Simulation summary

We ran DFT-PBEsol on the (0001) surface of D019 MoCo3 (space group P63/mmc) (8.1 Å film) and found that its surface energy is 3.0 J/m².
When Al1 Cu2 Pt1 (space group I$\bar{4}$m2) is calculated with EAM (force field) (remark: without LO-TO splitting), the highest zone-center phonon frequency is 304 cm⁻¹.